V4O7F5 (space group P1)
functional: r2SCAN+U
gap slope with pressure: -29.4 meV/GPa
calculated gap slope with log volume: 0.88 eV
calculated least direct gap slope with log volume: 0.76 eV
log moment slope with log volume: 0.09
hydrostatic bulk modulus: 30.0 GPa

NaAuP (space group C2/m)
functional: DFT-r2SCAN
electrons per atom (filled shells, Au 5d): 9.6
band centre from the Fermi level (filled shells, Au 5d): -4.67 eV
electrons per atom (filled shells, P 3p): 3.9
band centre from the Fermi level (filled shells, P 3p): -3.43 eV

LiSc2NbN4 (space group Fmm2)
functional: DFT-HSE06
calculated band gap: 1.61 eV

Ba2Ir2In (space group Immm)
functional: DFT-r2SCAN
unscreened plasma energy of free electrons: 3.26 eV
least unscreened plasma energy over polarisations: 1.84 eV
lowest plasmon: 10.62 eV
sunlight absorbed by an opaque piece: 50 %
daylight through a 10 nm film: 30 %
width of hyperbolic range: 0.00 eV